Ni<sub>4</sub>Pt<sub>2</sub>Pd<sub>2</sub>Si<sub>3</sub>Ge (Pm) by PBEsol -> ΔH<sub>f</sub> -0.66 eV per atom
FeTi<sub>2</sub> (I4/mmm) by LDA (remark: doubtful: it includes the strain energy of another functional's geometry) -> ΔH<sub>f</sub> -0.24 eV per atom
Mg<sub>3</sub>SeTe<sub>2</sub> (Cc) by r²SCAN -> ΔH<sub>f</sub> -1.19 eV per atom
CdZnCa<sub>4</sub>N<sub>4</sub> (Cmmm) by PBEsol+D3(BJ) (remark: doubtful: it includes the strain energy of another functional's geometry) -> ΔH<sub>f</sub> -0.78 eV per atom
Ni<sub>2</sub>PdSi<sub>2</sub> (P4/mbm) by mBEEF -> ΔH<sub>f</sub> -0.54 eV per atom
Sn3Si5 (P3m1) by PET-MAD-S 1.6 (machine-learned potential) -> ΔH<sub>f</sub> 0.19 eV per atom
PdCs<sub>2</sub>H<sub>6</sub> (Fm-3m) by PET-MAD-S 1.6 (machine-learned potential) -> ΔH<sub>f</sub> -0.25 eV per atom
In<sub>8</sub>Se<sub>3</sub>S (Cm) by PET-MAD-S 1.6 (machine-learned potential) -> ΔH<sub>f</sub> -0.40 eV per atom
Zn<sub>4</sub>Ni<sub>5</sub>Ir (P4/mmm) by TM (remark: doubtful: it includes the strain energy of another functional's geometry) -> ΔH<sub>f</sub> -0.21 eV per atom
CuSr<sub>2</sub>O<sub>3</sub> (Immm) by vdW-DF-C09 -> ΔH<sub>f</sub> -2.44 eV per atom
Ga2PSb (Pmn21) by PBEsol -> ΔH<sub>f</sub> -0.19 eV per atom
Zn<sub>2</sub>NiCuGe (P2/m) by HSE06 -> ΔH<sub>f</sub> -0.14 eV per atom
MgRuGa (Amm2) by PET-MAD-S 1.6 (machine-learned potential) -> ΔH<sub>f</sub> -0.27 eV per atom
SnPb<sub>4</sub>Se<sub>2</sub>Te<sub>3</sub> (Imm2) by r2SCAN+rVV10 (remark: doubtful: it includes the strain energy of another functional's geometry) -> ΔH<sub>f</sub> -0.50 eV per atom
RhSb2 (P21/c) by r²SCAN -> ΔH<sub>f</sub> -0.50 eV per atom
W<sub>2</sub>LuYN<sub>6</sub> (C2/c) by HSE06 -> ΔH<sub>f</sub> -1.05 eV per atom
Zr6MnSnPb (P-6) by optPBE-vdW -> ΔH<sub>f</sub> -0.28 eV per atom
BaIr2Sn2 (Fddd) by r2SCAN+D3(BJ) -> ΔH<sub>f</sub> -0.44 eV per atom
GaB<sub>4</sub>AsP<sub>3</sub>Sb (P1) by PBEsol -> ΔH<sub>f</sub> -0.12 eV per atom
ScIn<sub>2</sub>LaO<sub>6</sub> (P1) by SevenNet-l3i5 (machine-learned potential) -> ΔH<sub>f</sub> -2.48 eV per atom
HfSnZnN (Cmcm) by PBEsol -> ΔH<sub>f</sub> -0.32 eV per atom
Sn<sub>3</sub>Ni<sub>2</sub>RhSc<sub>3</sub> (P-62m) by PBEsol -> ΔH<sub>f</sub> -0.77 eV per atom
Ti<sub>2</sub>HfSiO<sub>8</sub> (Cmm2) by LDA (remark: doubtful: it includes the strain energy of another functional's geometry) -> ΔH<sub>f</sub> -3.40 eV per atom
TiZnGa (P-6m2) by r²SCAN -> ΔH<sub>f</sub> -0.39 eV per atom
CrMo3B4 (Cm) by r²SCAN -> ΔH<sub>f</sub> -0.45 eV per atom
Zn<sub>2</sub>CdSTe<sub>2</sub> (C222) by optB88-vdW (remark: doubtful: it includes the strain energy of another functional's geometry) -> ΔH<sub>f</sub> -0.47 eV per atom
PtBa<sub>2</sub>Si (R3m) by r2SCAN-L (remark: doubtful: it includes the strain energy of another functional's geometry) -> ΔH<sub>f</sub> -0.71 eV per atom
Cs4Sb2O5 (Cm) by MACE-MPA-0+D3(BJ) (machine-learned potential) -> ΔH<sub>f</sub> -1.69 eV per atom
AuPtFe<sub>2</sub> (P4/mmm) by PBEsol -> ΔH<sub>f</sub> -0.02 eV per atom
InRuLa (P-62m) by PET-OMAD-S (machine-learned potential) -> ΔH<sub>f</sub> -0.33 eV per atom
HfCu<sub>2</sub>Se<sub>3</sub> (P2<sub>1</sub>/m), atomically thin sheet, 1-layer by LDA (remark: doubtful: it includes the strain energy of another functional's geometry) -> ΔH<sub>f</sub> -0.65 eV per atom
RuTa<sub>11</sub> (Immm) by HSE06 (remark: doubtful: it includes the strain energy of another functional's geometry) -> ΔH<sub>f</sub> -0.13 eV per atom